Computed values

With DFT-r2SCAN, we obtain for Sc6Zr2Ag (space group P-62m, hexagonal) (remark: metallic, and in good metals electrons carry most of the heat) a K/G of 1.90, a P-wave velocity VP of 5.10 km/s, a speed of sound (transverse waves) of 2.83 km/s, an average elastic wave velocity vm of 3.16 km/s, a characteristic Debye temperature Θ of 329 K and a minimum lattice thermal conductivity κ_min of 0.73 W m-1 K-1.